Task: estimate the r²SCAN+rVV10 result for Co3Pd (I4/mmm).
Answer: average volume per atom 12 A^3/atom

Task: estimate the HSE06 result for I3K2Rb(11-20) (P-3m1) (thickness t = 12.6 Å).
Answer: VBM depth below vacuum 5.9 eV

Q: What does HSE06 give for Mg2Y3 (P4/mmm)?
A: The calculated band gap is 0.0 eV.

Q: What does PBEsol give for a thin film exposing the (110) face of ORuZr3 (ca. 9 Å thick, in the ordered crystal's own setting)?
A: The average DOS within approximately ±0.2 eV of the Fermi level is 0.789 states/eV per atom.

Q: What does r2SCAN give for the S_N defect (site 2 of 3) in wurtzite-derived MoN4Zn3 (1/16 substitution)?
A: The total spin magnetic moment of the cell is 1 μ_B and the highest spin moment of any atom is 0.444 μ_B.

Q: What does BEEF-vdW give for CoNi3Sc4(110) (P4/mmm) (thickness t = 11.0 Å)?
A: The magnetization M is 0.0 μB/atom.

Task: estimate the PBEsol result for Ge2SrZn2(100) (P4/nmm) (thickness t = 4.3 Å).
Answer: WF 3.8 eV

Task: estimate the PBEsol result for Cu2OTi3 (P4_132).
Answer: enthalpy of formation -1.0 eV/atom

Q: What does PBEsol+DMFT give for NiSc3Zn2 (P4/mmm)?
A: The max. long-lived d moment (PM state) is 0.057 μ_B, the max. d-shell μ_inst is 1.015 μ_B and the mass enhancement m*/m is 1.048.

Task: estimate the r²SCAN+D3(BJ)-ATM+SOC result for Mo10Ta4TiW (Cmmm) (remark: doubtful: it includes the strain energy of another functional's geometry).
Answer: enthalpy of formation -0.1 eV/atom

Task: estimate the MS-PBEl result for the (100) surface of SrZn2InGa (Imm2) (8.7 Å film).
Answer: WF 3.5 eV

Task: estimate the r2SCAN result for Ca2IrRhZn4 (Amm2).
Answer: density 7.004 g/cm3, ⟨d_NN⟩ 2.633 Å, lattice parameter a 7.067 Å, b 4.165 Å, lattice constant c 10.26 Å and average distance from Rh to its 9 nearest neighbors 2.700 Å

Task: estimate the PBEsol+DMFT result for the neutral Mn_As defect (next to 3 Mn and 6 Nb) in AsMnNb (P-62m) (calculated in a cell of 27 atoms) (remark: not the ground state).
Answer: max. long-lived d moment (PM state) 2.295 μ_B and max. d-shell μ_inst 2.870 μ_B

Task: estimate the LDA result for a neutral Cd vacancy in Cs4CdZnPb2 (C2/m) (32-atom cell, from the pure elements) (remark: doubtful: it includes the strain energy of another functional's geometry).
Answer: formation energy 0.9 eV

Q: What does r2SCAN give for the Pt_Ca defect in ilmenite-type CaO3Sn (1/6 substitution)?
A: The substitution energy E_sub is 8.1 eV.

Task: estimate the HSEsol result for Ag3AsCa3Sb2(10-10) (P-62m) (thickness t = 19.0 Å) (remark: doubtful: it includes the strain energy of another functional's geometry).
Answer: surface formation energy 0.9 J m⁻²